{"compound": "indium monophosphide (InP)", "space_group": "F-43m", "system": "brittle cleavage on a (110) plane containing an interstitial hydrogen layer, H at 2.03 atoms per nm² = 1 per 2 primitive cells of the plane, no net charge, fracture between atomic planes spaced 2.09 Å, In+P-terminated on both sides", "method": "DFT (r2SCAN)", "remark": "not checked against measurements", "W_sep(with H) − W_sep(pure) per H atom for rigid cleavage [eV]": -0.94, "theoretical cohesive strength for rigid-block separation [GPa]": 12.8, "relative change in maximum cleavage stress compared with the pristine crystal [%]": -11.4}